With DFT-PBE, we obtain for a nanosheet of ordered WSe1.5Te0.5 (biaxial strain ε_∥ = +3.2%) an electron effective mass of 0.31 electron masses.

With vdW-DF-cx, we obtain for ordered Mg0.2Zn0.8S0.6Se0.4 (space group R3m) an electron effective mass of 0.15 electron masses.

Calculations on ordered Sn0.5Ge0.25Si0.25O2 (space group Cmm2) with DFT-r2SCAN yield an electron effective mass of 0.26 electron masses.

With DFT-PBEsol, we obtain for a nanosheet of SnS2 (biaxial strain ε_∥ = +3%) an electron effective mass of 0.39 electron masses.